DFT results

| crystal | space group | system | method | d_min(As–Te), q = +3 [Å] | d_min(As–Te), q = -1 [Å] |
|---|---|---|---|---|---|
| BiSbTe3 | #10 | interstitial As atom (As(i)), an ordered alloy | HSE06 hybrid DFT | 2.66 | 2.57 |